| crystal | symmetry | theory | elastic stiffness constant C44 [GPa] | Hill-averaged Poisson ratio | aggregate compressional wave velocity VP [km/s] | transverse acoustic velocity vT in polycrystalline form [km/s] | θD from elastic constants [K] |
|---|---|---|---|---|---|---|---|
| Ba4SnH10 | I4/m | PET-MAD-S 1.6 (machine-learned potential) | 22.76 | 0.205 | 3.726 | 2.270 | 280.7 |